Simulation summary

Crystal	Space group	System	measured	Functional	Remark	Result
ordered Sn₀.₅Ge₀.₅Se	Pmc2₁, no. 26	-	-	SCAN	-	calculated widest gap near the Fermi level 0.819 eV; calculated gap between filled and empty levels 0.819 eV
InPb₄Te₅ (indium lead telluride)	I4/mmm, no. 139	(100) surface plane, film thickness 6.8 Å	-	r2SCAN+SOC	-	work function 4.7 eV
HfZrN2	P4/mmm	-	-	DFT (LDA)	doubtful: it includes the strain energy of another functional's geometry	energy of mixing from ZrN and HfN in the Fm-3m structure -0.686 meV/atom
Be₄ReGa intermetallic	F4̄3m, no. 216	neutral interstitial C, 24-atom host supercell	-	DFT-PBE	-	density of states within about 0.4 eV of the Fermi level 0.353 states/eV per atom
cubic BaTiO3	Pm-3m	-	band gap = 3.41 eV (thermal gap from high-temperature equilibrium conductivity (above 600 C), conductivity minimum vs PO2)	DFT-PBE	-	calculated band gap 1.8 eV
VWGe₂Si₂	Amm2, no. 38	-	-	r2SCAN+rVV10	-	density of states within about 0.4 eV of the Fermi level 0.326 states/eV per atom
CdHgTe2	Pmn21	(100) surface, 9.2 Å film	-	DFT-PBEsol	-	surface energy 0.2 J/m2
Pb3SSeTe	P3m1	(11-20) surface, 8.9 Å film	-	DFT-r2SCAN	doubtful: it includes the strain energy of another functional's geometry	surface energy 0.3 J/m2